A Zn-on-Si substitution ($\mathrm{Zn_{Si}}$) in silicon carbodiimide nitride in Aea2 was studied in DFT-r2SCAN, where its distance between Zn and its nearest neighbor N in the -1 charge state equals 1.93 Å, its distance of the Zn atom from the lattice site, charge -1 equals 0.12 Å, its distance between Zn and its nearest neighbor N in the -2 charge state equals 1.94 Å and its distance of the Zn atom from the lattice site, charge -2 equals 0.21 Å.